DFT results

compound, case, theory, remark, "solute binding energy at the most stable site relative to a substitutional site in bulk Cu, negative if bound [eV]"
Bi solute atom at the Σ3 (112) symmetric tilt grain boundary about [1-10] in fcc Cu, solute concentration at the boundary of 1 atom/0.63 nm², RPBE, the same calculation in r2SCAN missed its lab check, -0.59